First-principles data

Compound	Symmetry	Method	Remark	Mixing enthalpy with respect to F-43m GaSb and F-43m GaBi [meV/atom]
Ga2BiSb	P-4m2	WC	doubtful: it includes the strain energy of another functional's geometry	7.097